DFT results

formula & symmetry & functional & remark & formation energy per atom [eV atom⁻¹] \\
\hline
stannite BeCu2SnSe4 & I-42m & r2SCAN & - & -0.47 \\
hexagonal Sr$_{3}$ZnAl$_{3}$Si$_{2}$ & P$\bar{6}$2m & revTPSS & - & -0.29 \\
Sr2CaSnSe4 & P2/m & PET-MAD-S 1.6 (machine-learned potential) & - & -1.85 \\
trigonal GaAl$_{5}$N$_{5}$Sb & P3m1 & HSE06 & doubtful: it includes the strain energy of another functional's geometry & -1.01 \\
trigonal HgGeSe & P3m1 & PBEsol & - & -0.10 \\
rhombohedral Ge$_{5}$S$_{4}$Se & R$\bar{3}$m & PBEsol & - & -0.27 \\
rhombohedral InGa$_{5}$As$_{6}$ & R3 & r2SCAN & - & -0.43 \\
orthorhombic VWMo$_{2}$Si$_{8}$ & Pmmm & PBEsol & - & -0.55 \\